Calculations on Sc3Rh2Ga3Ge (P-62m) with r²SCAN yield a ρ × λ (worst axis) of 16.7 ×10⁻¹⁶ Ω m². Calculations on tetragonal AgAl₅ (No. 123) with r²SCAN yield a ρ × λ (worst axis) of 10.8 ×10⁻¹⁶ Ω m².